DFT results

- Er<sub>3</sub>ScS<sub>6</sub> (space group P2<sub>1</sub>/m): HSE06 hybrid DFT formation energy -2.27 eV/atom
- TaMnP (space group Pnma): r2SCAN meta-GGA formation energy -0.78 eV/atom
- BaSrYNbO<sub>6</sub> (space group F-43m): r2SCAN meta-GGA formation energy -3.35 eV/atom
- Sr<sub>6</sub>Co<sub>3</sub>RuO<sub>12</sub> (space group R32): r2SCAN+U formation energy -2.30 eV/atom
- diiron silicide (space group P-3m1): r2SCAN meta-GGA formation energy -0.21 eV/atom; vs experimental value: Fe2Si (phase not stated): formation enthalpy = -77.9 kJ/mol
- Co<sub>2</sub>GaGe (space group Fm-3m): r2SCAN meta-GGA formation energy -0.06 eV/atom
- ScInSe2 (space group R-3m): r2SCAN+rVV10 formation energy -1.36 eV/atom
- Sc2TeSe2 (space group Fddd): r2SCAN meta-GGA formation energy -1.78 eV/atom
- Li<sub>2</sub>Cu<sub>5</sub>Si<sub>4</sub>O<sub>14</sub> (space group P-1): HSE06 hybrid DFT formation energy -1.97 eV/atom
- β-VTeO<sub>4</sub>: r2SCAN meta-GGA formation energy -1.86 eV/atom
- Pt<sub>3</sub>In<sub>2</sub> (space group P6<sub>3</sub>/mmc): r2SCAN meta-GGA formation energy -0.58 eV/atom
- sodium tetrafluoroberyllate (space group P2<sub>1</sub>/c): r2SCAN meta-GGA formation energy -3.25 eV/atom
- Fe<sub>3</sub>Al<sub>4</sub> (space group I4/mmm): r2SCAN meta-GGA formation energy -0.20 eV/atom
- Sn<sub>5</sub>Se<sub>6</sub> (space group C2/m): r2SCAN meta-GGA formation energy -0.40 eV/atom
- TaAg<sub>2</sub> (space group P6/mmm): r2SCAN meta-GGA formation energy 0.36 eV/atom
- dugganite-type Pb<sub>3</sub>Mn<sub>3</sub>(TeO<sub>6</sub>)(PO<sub>4</sub>)<sub>2</sub>: r2SCAN+U formation energy -2.00 eV/atom
- Ba<sub>2</sub>PaBi<sub>3</sub> (space group C2/m): r2SCAN meta-GGA formation energy -0.89 eV/atom
- Ba2VSi2O8 (space group P4bm): r2SCAN+U formation energy -3.17 eV/atom
- Ba<sub>5</sub>Sb<sub>3</sub>H (space group I4/mcm): r2SCAN meta-GGA formation energy -1.21 eV/atom
- MgAl2S4 (space group Fd-3m): r2SCAN meta-GGA formation energy -1.38 eV/atom
- Fe6Ga2N (space group P4/mmm): r2SCAN meta-GGA formation energy -0.11 eV/atom
- HfSnO4 (space group Cmmm): r2SCAN meta-GGA formation energy -2.82 eV/atom
- tungsten sulfoselenide (space group P-3m1): vdW-DF3-opt2 formation energy -0.72 eV/atom
- NdCo2Ga5 (space group Immm): r2SCAN meta-GGA formation energy -0.39 eV/atom